First-principles data

rhombohedral Ca4LaY3Se8 (space group #166) by r2SCAN+rVV10 => wavelength (dip in reflectance) 550 nm, reflectance (dip in reflectance) 7 %
CrB-type yttrium monosilicide (space group #63) by r²SCAN => wavelength (dip in reflectance) 710 nm, reflectance (dip in reflectance) 40 %
orthorhombic Nb4MoRu3 (space group #47) by r²SCAN => wavelength (dip in reflectance) 740 nm, reflectance (dip in reflectance) 58 %
tetragonal Sr2Ga7Ge (space group #115) by r²SCAN => wavelength (dip in reflectance) 520 nm, reflectance (dip in reflectance) 57 %
monoclinic MgAu10 (space group #12) by r²SCAN => wavelength (dip in reflectance) 440 nm, reflectance (dip in reflectance) 42 %
rhombohedral Ca2Zn16Al (space group #160) by r²SCAN => wavelength (dip in reflectance) 670 nm, reflectance (dip in reflectance) 65 %
monoclinic LaSbP2 (space group #8) by r²SCAN => wavelength (dip in reflectance) 630 nm, reflectance (dip in reflectance) 44 %
Mg2Hg (space group Pnma) by r²SCAN => wavelength (dip in reflectance) 720 nm, reflectance (dip in reflectance) 75 %